[rev-vdW-DF2] CH3CCH2* + O* -> CH3CCH* + OH* on Mo (110) (remark: a lower path, on which other bonds change too, may exist): C-H distance in the transition state (breaking bond) = 1.61 Å, H-O distance in the transition state (forming bond) = 1.39 Å, magnitude of the transition state's imaginary frequency (rigid slab) = 1484 cm-1, net Bader charge on the adsorbate in the transition state = -1.91 e, zero-point correction to the forward barrier = -0.12 eV
[rev-vdW-DF2] the reaction cyclo[CH(O)CHCHCHCHCH]* → cyclo[CCHCH(O)CHCHCH]* + H* on Ru(0001): C-H distance in the transition state (breaking bond) = 1.68 Å, magnitude of the transition state's imaginary frequency (rigid slab) = 856 cm-1, net Bader charge on the adsorbate in the transition state = -0.96 e, zero-point correction to the forward barrier = -0.18 eV
[rev-vdW-DF2] CH3N(CH2)CH3* → CH3N(CH2)CH2* + H* on Al/Rh-terminated RhAl(110): C-H distance in the transition state (breaking bond) = 1.58 Å, magnitude of the transition state's imaginary frequency (rigid slab) = 861 cm-1, net Bader charge on the adsorbate in the transition state = -0.52 e, zero-point correction to the forward barrier = -0.15 eV
[rev-vdW-DF2] the reaction CH3CHCH2* → CH3CHCH* + H* on Ir(111): C-H distance in the transition state (breaking bond) = 1.49 Å, magnitude of the transition state's imaginary frequency (rigid slab) = 684 cm-1, net Bader charge on the adsorbate in the transition state = -0.13 e, zero-point correction to the forward barrier = -0.14 eV
[rev-vdW-DF2] cyclo[CH(CH2CH3)CH2CH2CH2CH2]* + * → cyclo[C(CH2CH3)CH2CH2CH2CH2]* + H* over Ni(111): C-H distance in the transition state (breaking bond) = 1.65 Å, magnitude of the transition state's imaginary frequency (rigid slab) = 817 cm-1, net Bader charge on the adsorbate in the transition state = -0.10 e, zero-point correction to the forward barrier = -0.18 eV
[rev-vdW-DF2] loss of one H atom from adsorbed Rh(CH2CHCH2)3 to the Rh(111) surface, leaving Rh(CH2CHCH2)2(CH2CHCH)* and H*, at a NH precoverage of 3.8 per nm², 1.57 nm² cell: C-H distance in the transition state (breaking bond) = 1.53 Å, magnitude of the transition state's imaginary frequency (rigid slab) = 774 cm-1, net Bader charge on the adsorbate in the transition state = -0.23 e, zero-point correction to the forward barrier = -0.21 eV
[rev-vdW-DF2] reaction CHNH(a) → CNH(a) + H(a) on IrSi(011), Si termination, b < a < c axis convention: C-H distance in the transition state (breaking bond) = 1.56 Å, magnitude of the transition state's imaginary frequency (rigid slab) = 826 cm-1, net Bader charge on the adsorbate in the transition state = -0.69 e, zero-point correction to the forward barrier = -0.16 eV
[rev-vdW-DF2] reaction (MeCp)* + O* → cyclo[C(CH2)CHCHCHCH]* + OH* on Pt(111) (remark: the barrier may be too low, as DFT didn't follow the whole path): C-H distance in the transition state (breaking bond) = 1.40 Å, H-O distance in the transition state (forming bond) = 1.18 Å, magnitude of the transition state's imaginary frequency (rigid slab) = 1082 cm-1, net Bader charge on the adsorbate in the transition state = -0.39 e, zero-point correction to the forward barrier = -0.15 eV
[rev-vdW-DF2] the reaction cyclo[CCHCHCHCH]* → cyclo[CCCHCHCH]* + H* on Al-terminated γ-TiAl(110): C-H distance in the transition state (breaking bond) = 1.51 Å, magnitude of the transition state's imaginary frequency (rigid slab) = 860 cm-1, net Bader charge on the adsorbate in the transition state = -2.79 e, zero-point correction to the forward barrier = -0.12 eV
[rev-vdW-DF2] reaction cyclo[CH2CHCHCHCHCH]* → C6H6* + H* on Si-terminated hexagonal MoSi2(10-11): C-H distance in the transition state (breaking bond) = 1.63 Å, magnitude of the transition state's imaginary frequency (rigid slab) = 607 cm-1, net Bader charge on the adsorbate in the transition state = -0.61 e, zero-point correction to the forward barrier = -0.17 eV
[rev-vdW-DF2] C2H4* → CH2CH* + H* on the Si-terminated C54-TiSi2(111) surface: C-H distance in the transition state (breaking bond) = 1.69 Å, magnitude of the transition state's imaginary frequency (rigid slab) = 905 cm-1, net Bader charge on the adsorbate in the transition state = -1.53 e, zero-point correction to the forward barrier = -0.15 eV
[rev-vdW-DF2] reaction CH3NH* → CH2NH* + H* on Si-terminated ZrSi2(021) (axes c < a < b): C-H distance in the transition state (breaking bond) = 1.80 Å, magnitude of the transition state's imaginary frequency (rigid slab) = 491 cm-1, net Bader charge on the adsorbate in the transition state = -1.24 e, zero-point correction to the forward barrier = -0.20 eV